Calculated properties

Compound & Symmetry & Theory & Calculated electronic band gap [eV] \\
\hline
Y11W12SbO48 & Cm, monoclinic & HSE & 1.75 \\